DFT results

According to HSE06, Al4NP3 [R3m, No. 160] has a volume of 17.8 Å³/atom.
At the PET-OMAD-S (machine-learned potential) level, In3Ga2Al2As7 [I-4m2] shows a C44 of 38.81 GPa, a Poisson's ratio (Hill) of 0.286, an empirically estimated Vickers hardness of 4.490 GPa, a polycrystalline longitudinal elastic wave velocity vl of 4.440 km/s, a transverse elastic wave velocity in the polycrystal of 2.432 km/s and a θD from the mean sound velocity of 275.9 K.
At the r2SCAN level, SrMgSeTe [R3m, No. 160] shows a directionally averaged hole effective mass (harmonic mean) of 0.466 m0.
At the DD-RSH-CAM+SOC level, barium tin fluoride (BaSnF6) [R-3m, No. 166] (+1% uniaxial strain along [11-20]) shows a calculated electronic band gap of 11.88 eV.
At the PBEsol level, In4PN2Sb [P-4m2, No. 115] shows a lowest zone-centre optic mode frequency (negative when imaginary) of 31.25 cm⁻¹.
At the LDA (VWN) level, zinc mercury titanium oxide (ZnHgTi2O6) [R3, No. 146] (remark: doubtful: it includes the strain energy of another functional's geometry) shows an excess enthalpy over a mechanical mixture of R-3 ZnTiO3 and R-3 HgTiO3 of 16.05 meV per atom.
At the r²SCAN-L level, RuPb2 [I4/mcm] shows an E_f of 0.23 eV atom⁻¹.
According to r2SCAN, zirconium niobium gallium carbide (ZrNbGaC) [P63mc, No. 186] has an E_f of -0.76 eV atom⁻¹.
At the r2SCAN level, In4GaAsBi4 [R3m, No. 160] shows a mean density of states in a window of roughly ±0.2 eV centred on EF of 0.070 states/eV per atom.
According to PBEsol, intermetallic InYSn2 [P4/mmm, No. 123] (remark: doubtful) has a Fermi-surface average of vF of 7.456 10⁵ m/s.
At the PBE0 level, Cd2Zn3S4Se [I-4m2] shows an incompressibility of 67 GPa.
According to r²SCAN+rVV10, copper mercury lead sulfide (Cu2HgPbS4) [I-42m, No. 121] (+2% biaxial strain in the (001) plane) has a mean density of states in a window of roughly ±0.2 eV centred on EF of 0.227 states/eV per atom, an energy difference ΔE with respect to the unstrained lattice of 2.915 meV per atom and a ⟨σ∥⟩ (tension positive) of 1.075 GPa.
According to r2SCAN, scandium aluminum nitride (Sc5Al2N7) [R-3m, No. 166] (+1.5% biaxial strain in the (0001) plane) has an εzz (z normal to the (0001) plane) of -0.557 %.
At the PET-OMAD-S+D3(BJ) (machine-learned potential) level, Cs4Ba3SrAs2Sb2 [Fmm2, No. 42] shows a volume of 43.0 Å³/atom.
According to r2SCAN, Ga2B3P5 [Imm2, No. 44] has a calculated smallest direct gap of 0.452 eV.
According to PBEsol, Ti4Si3GeTe4 [I-42m, No. 121] (remark: without LO-TO splitting) has a top zone-centre optical mode of 369 cm⁻¹.